Formula; System; Method; Mean distance from H to 4 Y neighbours (for the defect's H) [Å]
bixbyite Y2O3; interstitial hydrogen atom, charge -1, C3 symmetry; HSE06 at r²SCAN's lattice; 2.308